Calculated properties

compound & symmetry & system & functional & remark & result \\
\hline
Cs$_{3}$AcF$_{6}$ & R3 & - & r2SCAN & - & V/N 26.9 A^3/atom \\
Fe$_{2}$O(OH)$_{2}$Cl$_{2}$ & C2/m & - & r2SCAN+rVV10 & - & maximum local magnetic moment 3.54 Bohr magnetons; magnetic polarization J 0.00 T; energy of the lowest non-ferromagnetic order relative to the ferromagnetic state -239.1 meV per magnetic atom \\
LuCuTe$_{2}$ & P3m1 & compare: mixture & RPBE & - & volume calculated with the RPBE functional 28.94 A^3/atom; formation energy computed using the RPBE functional -0.804 eV per atom \\
W$_{4}$Co$_{2}$Ni$_{3}$Be$_{3}$ & Amm2 & - & r2SCAN & - & incompressibility 258 GPa \\
Eu$_{2}$AlTaO$_{6}$ & Fm$\bar{3}$m & - & PBE & - & calculated density 8.39 g/cm3; energy relative to competing phases -12 meV per atom; E$_{coh}$ 6.43 eV per atom \\
K$_{2}$B$_{3}$O$_{4}$F(BF$_{4}$)$_{2}$ & P1 & - & PBE & - & V/N 14.9 A^3/atom \\
Pb$_{2}$TiO$_{4}$ & Imm2 & - & HSE06 & - & calculated bandgap 2.81 eV \\
NiAs-type IrSn & P63/mmc & no spin & r2SCAN & - & shear modulus 62.8 GPa; modulus of elasticity 168 GPa \\
Ho$_{2}$MgSi$_{2}$ & P4/mbm & - & PBE & 4f moments left out & net magnetic moment μ 0.00 μ_B/atom \\
ordered ZnTe$_{0.8}$S$_{0.2}$ & I$\bar{4}$m2 & - & DD-r2SCANH with spin-orbit coupling & - & calculated bandgap 2.13 eV \\
cesium tetraiodoferrate(III) (CsFeI$_{4}$) & Pnma & - & r2SCAN+U+rVV10 & - & net magnetic moment μ 0.00 μ_B/atom \\
tripotassium vanadate (K$_{3}$VO$_{4}$) & P2$_{1}$3 & - & r2SCAN & - & formation energy -2.35 eV per atom \\